Simulation summary

Within DFT-r2SCAN, Ta2Nb2SiC2 [R3m] (R3m chemical order, 21% hetero-pairs) is found to have an enthalpy of formation of -0.51 eV atom⁻¹.
Within SOGGA, ordered SnS0.4Te0.6 [R-3m] (remark: doubtful: it includes the strain energy of another functional's geometry) is found to have an enthalpy of formation of -0.33 eV atom⁻¹.
BaAgCuSb2 (barium silver copper antimonide) [P4/nmm] was studied in r2SCAN+rVV10+SOC, where its enthalpy of formation equals -0.59 eV atom⁻¹.
Within DFT-PBEsol, Na2UBr6 [Fm-3m] is found to have an enthalpy of formation of -1.39 eV atom⁻¹.
Within PET-OMat-S (machine-learned potential), the Mg-Rh-Al compound Mg2RhAl [P63/mmc] is found to have an enthalpy of formation of -0.49 eV atom⁻¹.
Within PET-OMat-S (machine-learned potential), Au3NbS3Se [R3m] is found to have an enthalpy of formation of -0.35 eV atom⁻¹.
Within PET-OMAD-S (machine-learned potential), the Hf-Zr-Cu-Ga compound HfZrCu2Ga2 [P-6m2] (P-6m2 chemical order, 75% hetero-pairs) is found to have an enthalpy of formation of -0.46 eV atom⁻¹.
SrSnTeO6 [P312] was studied in MACE-MPA-0 (machine-learned potential), where its enthalpy of formation equals -1.98 eV atom⁻¹.